IrCoRuSi6 (P3m1, #156) | GGA-PBEsol | crystal density 6.790 g/cm^3 | average nearest-neighbour interatomic distance 2.350 angstrom | cell length a 3.804 angstrom | lattice parameter c 10.16 angstrom | Ir-site bond length averaged over the 8 nearest neighbours 2.460 angstrom